Simulation summary

According to HSE06, tungsten in an interstitial position (W<sub>i</sub>) in diamond cubic silicon (Fd-3m, no. 227) (charge +1, spin 1/2, about C3v symmetry, nucleus: Si with 4 Si at 2.34 to 2.35 Å, 4.84 Å from the atom with the most spin) (remark: sensitive to the k-mesh; rough, as it's sensitive to the k-mesh; the isotropic part lacks core polarization) has an isotropic ²⁹Si hyperfine coupling a of -46.5 MHz and an axial ²⁹Si hyperfine coupling b (A∥ = a + 2b) of -8.56 MHz.
At the HSE06 level, arsenic on the nitrogen site (As<sub>N</sub>) in β-silicon nitride (charge +1, spin 1/2, on the N site with 3 Si at a mean 1.73 Å, about C3h symmetry, nucleus: Si with 4 N at 1.73 to 1.77 Å, 3.38 Å from the atom with the most spin, mean of 6 alike) (remark: this charge is never the stable one; the isotropic part lacks core polarization) shows an isotropic ²⁹Si hyperfine coupling a of 2.56 MHz and an axial ²⁹Si hyperfine coupling b (A∥ = a + 2b) of -0.47 MHz.
According to HSE06, the vacancy–aluminum complex (V<sub>C</sub>–Al<sub>Si</sub>) in 4H-silicon carbide (4H polytype, charge -2, spin 1/2, on the hexagonal site of Si and the quasi-cubic site of C, about Cs symmetry, nucleus: Si with 4 C at 1.87 to 1.90 Å, 3.13 Å from the atom with the most spin, mean of 2 alike) (remark: rough, as it's sensitive to the k-mesh; the isotropic part lacks core polarization) has an isotropic ²⁹Si hyperfine coupling a of -9.99 MHz and an axial ²⁹Si hyperfine coupling b (A∥ = a + 2b) of -2.33 MHz.